Simulation summary

[PET-OMat-S+D3(BJ) (machine-learned potential)] WMo3S5Se3 (No. 6): volume = 18.4 Å³/atom
[r²SCAN] mu-Ta7Co6: volume = 14.1 Å³/atom
[MACE-MPA-0 (machine-learned potential)] Al2InGaO6 (No. 146): volume = 10.1 Å³/atom
[PBE] GeSi3O8 (P3): volume = 16.7 Å³/atom